{"formula": "tetragonal Ga2Al2NAs3", "sg": "P-4m2, #115", "case": "under biaxial strain of +0.75% in the (001) plane", "xc": "DFT (PBEsol)", "median energy of optical excitations [eV]": 4.133, "total energy per atom referenced to zero strain [meV/atom]": 0.852, "average in-plane stress (tensile positive) [GPa]": 0.947}
{"formula": "trigonal Mg4ZnHgAs4", "sg": "P3m1, #156", "case": "ε = -4.5% along [0001], all other strain components zero", "xc": "DFT (PBEsol)", "median energy of optical excitations [eV]": 3.009, "total energy per atom referenced to zero strain [meV/atom]": 14.66, "uniaxial stress (+ tensile, − compressive) [GPa]": -5.079}
{"formula": "Rb2TiClBr5", "sg": "I4mm", "xc": "DFT (r2SCAN)", "median energy of optical excitations [eV]": 6.044}
{"formula": "layered hexagonal MgMoN2", "case": "+3% shear, axes [11-20] and [0001]", "xc": "DFT (PBEsol)", "median energy of optical excitations [eV]": 4.661, "total energy per atom referenced to zero strain [meV/atom]": 4.820, "tangential stress [GPa]": 5.377}
{"formula": "orthorhombic Zn5CdSiO8", "sg": "Immm, #71", "xc": "DFT (r2SCAN)", "median energy of optical excitations [eV]": 9.105}
{"formula": "trigonal Cu2C2N2SeS", "sg": "P3m1, #156", "xc": "HLE16", "median energy of optical excitations [eV]": 6.730}
{"formula": "cubic LiZrPtGa", "sg": "F-43m, #216", "xc": "HSE06+BSE", "median energy of optical excitations [eV]": 3.345}
{"formula": "monoclinic Pb3Te2Br2", "sg": "C2/m, #12", "case": "under biaxial strain of +1.5% in the (001) plane", "xc": "DFT (r2SCAN)", "median energy of optical excitations [eV]": 3.334, "total energy per atom referenced to zero strain [meV/atom]": 2.542, "average in-plane stress (tensile positive) [GPa]": 0.725}
{"formula": "SrBiO3", "sg": "P21/c", "case": "+3% biaxial strain in the (010) plane", "xc": "DFT (PBEsol)", "median energy of optical excitations [eV]": 2.729, "total energy per atom referenced to zero strain [meV/atom]": 14.59, "average in-plane stress (tensile positive) [GPa]": 5.059}
{"formula": "monoclinic Cu2B2S3Se", "sg": "Pc, #7", "xc": "DFT (PBEsol)", "median energy of optical excitations [eV]": 4.945}
{"formula": "Sc2AlNbO7", "sg": "Cm", "xc": "hybrid DFT (HSE06)", "median energy of optical excitations [eV]": 9.834}
{"formula": "tetragonal AgCuZnSiSe4", "sg": "I-4, #82", "xc": "r2SCAN+rVV10", "median energy of optical excitations [eV]": 4.881}
{"formula": "trigonal Ag2InGaO4", "sg": "P-3m1, #164", "xc": "hybrid DFT (HSE06)", "median energy of optical excitations [eV]": 6.757}
{"formula": "kesterite Cu2ZnGeS4", "sg": "I-4", "case": "-1% uniaxial strain along [110]", "xc": "DFT (PBEsol)", "median energy of optical excitations [eV]": 3.990, "total energy per atom referenced to zero strain [meV/atom]": 0.612, "uniaxial stress (+ tensile, − compressive) [GPa]": -1.009}
{"formula": "orthorhombic CSe", "sg": "Pnma, #62", "case": "at 0.5 gigapascals", "xc": "evGW0@PBEsol", "remark": "doubtful: the result may owe much to the strain of another method's geometry", "median energy of optical excitations [eV]": 7.708}
{"formula": "monoclinic In2GaPAs2", "sg": "Pm, #6", "xc": "DFT (r2SCAN)", "median energy of optical excitations [eV]": 4.008}
{"formula": "monoclinic Cu2SiSe3", "sg": "Cc, #9", "case": "biaxially strained by +4.5% in the (100) plane, cell otherwise fixed", "xc": "DFT (r2SCAN)", "median energy of optical excitations [eV]": 3.068, "total energy per atom referenced to zero strain [meV/atom]": 39.61, "average in-plane stress (tensile positive) [GPa]": 6.191}
{"formula": "MoO3-II", "sg": "P21/m", "xc": "EV93", "median energy of optical excitations [eV]": 5.411}
{"formula": "orthorhombic CdMgSe2", "sg": "Pmmn, #59", "xc": "rev-vdW-DF2", "median energy of optical excitations [eV]": 3.639}
{"formula": "4H-SnS2", "case": "at 8 gigapascals", "xc": "DFT-LDA", "median energy of optical excitations [eV]": 4.519}
{"formula": "SrPdH6", "sg": "R-3m", "case": "on the lattice of SrNiH6", "xc": "HSE06+BSE", "median energy of optical excitations [eV]": 4.477}
{"formula": "AuAlSnSe4", "sg": "C2", "case": "C2 order", "xc": "B1WC", "median energy of optical excitations [eV]": 4.211}
{"formula": "tetragonal Mg2Ge5ZnO8", "sg": "P4mm, #99", "case": "at 2 gigapascals", "xc": "TASK", "median energy of optical excitations [eV]": 6.766}
{"formula": "CsKCa2Bi2", "sg": "P4mm", "xc": "DFT (r2SCAN)", "median energy of optical excitations [eV]": 3.508}